| formula | symmetry | system | functional | remark | result |
|---|---|---|---|---|---|
| antipolar Pbca HfO₂ co-doped with 6.25% Nb on the cation sublattice and 3.12% N on the anion sublattice | - | unstressed, disorder represented by a single Hf₃₀Nb₂O₆₂N₂ quasirandom cell | r²SCAN+rVV10 | - | mean Bader charge of Nb 2.74 e; mean Bader charge of Hf 2.73 e; mean Bader charge of N -1.54 e; mean Bader charge of O -1.36 e |
| InGaZnO4 | P2/m | Mg on Zn's site next to Zn on Ga's site, Ga and Zn ordered in rows, charge 0, spin 1/2, about C1 symmetry, nucleus: Ga with 5 O at 1.88 to 2.00 Å, 1.94 Å from the atom with the most spin | DFT-HSE06 | the isotropic part lacks core polarization | principal ⁶⁹Ga hyperfine value (smallest in size) -64.7 MHz; principal ⁶⁹Ga hyperfine value (middle in size) -67.1 MHz; principal ⁶⁹Ga hyperfine value (largest in size) -69.0 MHz |
| Ni–Os pair (neutral atoms, isolated) | - | collision: head-on, energy: CM frame, electronic state: lowest found | scalar-relativistic Hartree-Fock | not checked against measurements; lacks spin-orbit coupling, which matters here | distance of closest approach (at 3 eV) 1.931 Å; distance of closest approach (at 10 eV) 1.641 Å; distance of closest approach (at 30 eV) 1.355 Å; distance of closest approach (at 100 eV) 1.077 Å |
| Al(C₂H₅)₃ on C₂H₅-covered, Al-terminated RuAl(100) (C₂H₅ coverage 4.7 nm⁻²) | - | slab cell with a surface area of 1.07 nm² | r²SCAN+rVV10//rev-vdW-DF2 | the same calculation in rev-vdW-DF2 missed its lab check on clean surfaces; it binds differently on the clean surface | change in adsorption energy from the clean surface (positive if weaker) 1.15 eV |
| free-standing HfO₂ slab (parent phase: polar orthorhombic Pca21, orientation: (011), cation layers: 8) | - | polar axis [001], H₂O-covered surfaces (2 H₂O/37 Å² each) | LDA on r²SCAN+rVV10 geometries | the same calculation in r2SCAN+rVV10 missed its lab check; includes the effect of the field from its faces' net charge; rough, as the bare film leaves this phase | energy change from the bare film (per H2O taken up, negative if favorable) -1.574 eV |
| gaseous Ru(O2CH)2 | - | name: bis(formato)ruthenium | CCSD(T)//ωB97X-D3(BJ) | not checked against measurements; a ground state's spin is unsure | adiabatic electron affinity 1.47 eV; anion vertical detachment energy 1.58 eV |
| gas-phase negative ion formation via e⁻ + SnF(OH) → Sn(OH) + F⁻ | - | - | ωB97M-V//ωB97X-D3(BJ) | not checked against measurements | thermochemical threshold energy at 0 K 1.98 eV |
| rock salt AlN with Zn on 12.5% of the cation sites and Mo on 4.17% of the cation sites | - | stress-free, one quasi-random Al40Zn6Mo2N48 cell | DFT-r2SCAN | the same calculation in r2SCAN+rVV10 missed its lab check | energy relative to the wurtzite phase 348.7 meV per formula unit |
| CaSi2 | R-3m | Ca on Si's site, the 6c Si site whose nearest neighbor is Si at 2.43 Å | RPBE + defect scattering theory | not checked against measurements; may not be converged with the cell's size | residual resistivity in the dilute limit (averaged over directions) 51.5 μΩ cm per at.% |
| CoSi₂(111) (bare, Si-Co-Si termination) | - | Mo atom (bonded to 2 O and 2 Cl, and to 3 Co and 2 Si of the surface) of intact adsorbed MoO2Cl2, adsorbed at a surface density of 0.91 × 10¹⁴ per cm² | RPBE ΔSCF on r²SCAN+rVV10 geometries | not checked against measurements; partly dissociated, with a bond stretched by over 18%; less sure for a transition metal in a compound | core-level Mo 3d5/2 binding-energy shift (relative to Mo bonded to 2 O and 2 Cl in gaseous MoO2Cl2, after adding the adsorbate-free surface's work function) -5.61 eV |
| the reaction SiCl4* → SiCl3* + Cl* on Si-terminated NiSi2(111) | - | - | optB88-vdW//rev-vdW-DF2 | not checked against measurements | reaction energy (each species adsorbed separately) -1.07 eV |
| antipolar Pbca phase of ZrO₂ with Ba substituted on 3.12% of the cation sites and 1.56% of the O sites vacant for charge compensation | - | +2% biaxial strain relative to the polar phase's (111) plane, lowest-energy orientation for this phase, one Zr₃₁BaO₆₃ SQS cell | DFT-r2SCAN | not checked against measurements | shortest edge of the pseudocubic cell 5.113 Å; middle edge of the pseudocubic cell 5.168 Å; longest edge of the pseudocubic cell 5.341 Å |
| breaking of the Si-N bond by F⁻(aq) in silicon nitride modeled as the cluster Si(NH₂)₂F-NH₂ | - | 3 added explicit waters, c(etchant) = 1 mol/L, along the associative path | LC-ωPBE-D3(BJ)/SMD//B3LYP-D4 | this method missed its lab check | Gibbs energy of the reactant complex relative to the separated reactants (25 °C) 38.5 kJ/mol; Gibbs energy of the first transition state relative to the separated reactants (Si-O forms, 25 °C) 73.1 kJ/mol; Gibbs energy of the first intermediate relative to the separated reactants (adduct, 25 °C) 55.0 kJ/mol; Gibbs energy of the second transition state relative to the separated reactants (2 H transfers, 25 °C) 71.3 kJ/mol; Gibbs energy of the second intermediate relative to the separated reactants (adduct, 25 °C) -6.0 kJ/mol; Gibbs energy of the third intermediate relative to the separated reactants (adduct, 25 °C) -0.9 kJ/mol |
| gaseous MoCpF2⁺ | - | triplet, cation of: (cyclopentadienyl)difluoromolybdenum | ωB97X-D3(BJ) | a ground state's spin is unsure | zero-point energy 2.452 eV |
| aqueous Si–O hydrolysis (cluster: Si(OSiH₃)₂(OCH₃)-OSiH₃, model for: SiO₂, reagent: H2O, assisting species: H₃PO₄) | - | 3 added explicit waters, c(etchant) = 1 mol/L, along the associative path | ωB97M-V/C-PCM//B3LYP-D4 | this method missed its lab check | Gibbs energy barrier at 25 °C (largest rise from the reactants or any minimum reached first) 123.5 kJ/mol; log10 of the Eyring rate per bond in s⁻¹ (25 °C, 1 mol/L of etchant) -8.8 |
| non-crystalline SiO₂ with 4.1 surface OH groups per square nanometer | - | reaction C5H9O2* + H2O → tBuCOOH + OH* at a full inhibitor layer of pivalic acid (bound by tBuCOOH + OH* → C5H9O2* + H2O; 2.8 per nm²), 1.45 nm² periodic slab, gas held at 10 Pa | transition-state theory on HSE06-D3(BJ)//r²SCAN+rVV10 | r2SCAN+rVV10 missed its lab check on layers' densities and losses; a higher saddle may lie on the way; one patch of a glass that a learned potential made; the slab has a lower form | Arrhenius activation energy of the reaction from the adsorbed state (250 °C) 0.71 eV; log10 of the rate constant of the reaction from the adsorbed state in s⁻¹ (250 °C) 3.6; log10 of the reverse rate constant in s⁻¹ (250 °C) 4.7; log10 of the reaction probability per collision (250 °C) -7.6 |